Hf3C2N [I4/mmm], (001) facet, 6.9 Å thick film / DFT (PBE) / density of states within about 0.2 eV of the Fermi level 0.209 states/eV per atom